Computed values

Compound	Space group	Method	Result
YbNi4B	P6/mmm	r²SCAN	density 9.65 g/cm³; energy above competing phases -29 meV/atom; cohesive energy 4.86 eV/atom; states at Fermi level 1.05 per eV per atom
C14 Laves phase CaLi2	-	r²SCAN	density 1.05 g/cm³; energy above competing phases -18 meV/atom; cohesive energy 1.77 eV/atom; states at Fermi level 0.65 per eV per atom
hexagonal Pd4Li11	P-6m2, no. 187	r²SCAN	density 3.85 g/cm³; energy above competing phases 37 meV/atom; cohesive energy 2.50 eV/atom; states at Fermi level 0.31 per eV per atom
tetragonal Al7Fe4Ti5	P4mm, no. 99	PBE	density 4.72 g/cm³; cohesive energy 4.77 eV/atom; states at Fermi level 0.63 per eV per atom
trigonal OsThCrO6	P312, no. 149	r2SCAN+U	density 8.25 g/cm³; energy above competing phases 42 meV/atom
CsHg3Cl6	I4/mmm	r2SCAN+rVV10	density 5.49 g/cm³; cohesive energy 2.10 eV/atom; states at Fermi level 0.235 per eV per atom
tetragonal HgAgTi2	P4/mmm, no. 123	optB86b-vdW	density 9.65 g/cm³; energy above competing phases 93 meV/atom; states at Fermi level 1.30 per eV per atom
cubic Ni20Si3B6	Fm-3m, no. 225	r²SCAN	density 7.98 g/cm³; energy above competing phases 26 meV/atom; cohesive energy 5.30 eV/atom; states at Fermi level 0.58 per eV per atom